r²SCAN+D3(BJ) gives La4TeSe3At4 in Cm, no. 8 a lowest zone-center optical phonon frequency (negative if imaginary) of 34.75 cm-1.
DFT (PBEsol) predicts that MgZn2Al3 in Cmmm has a lowest zone-center optical phonon frequency (negative if imaginary) of 89.75 cm-1.
HSE12s gives intermetallic Al4RhNi in I422, no. 97 a lowest zone-center optical phonon frequency (negative if imaginary) of 142.9 cm-1.
optPBE-vdW predicts that lithium antimonide (Li3Sb) in Fm-3m, no. 225 (sheared by +1.2% between the [110] and [001] axes) has a lowest zone-center optical phonon frequency (negative if imaginary) of 157.4 cm-1.
DFT (r2SCAN) predicts that ilmenite NaNbO3 (+2% equibiaxial strain in (0001)) has a lowest zone-center optical phonon frequency (negative if imaginary) of 164.9 cm-1, an ε_∞ (isotropic average) of 3.755, a directionally averaged long-wavelength refractive index of 1.938 and a birefringence Δn (n_e − n_o) of -0.397.
SevenNet-0+D3(BJ) (machine-learned potential) gives indium bismuth selenide (In2Bi2Se5) in P-3m1, no. 164 (biaxially strained by -4.5% in the (0001) plane, cell otherwise fixed) a lowest zone-center optical phonon frequency (negative if imaginary) of 30.93 cm-1.
hybrid DFT (HSE06) gives W5Mo in P4/mmm a lowest zone-center optical phonon frequency (negative if imaginary) of 98.69 cm-1.
hybrid DFT (HSE06) gives NiAuAg2 in R3m a lowest zone-center optical phonon frequency (negative if imaginary) of 38.22 cm-1.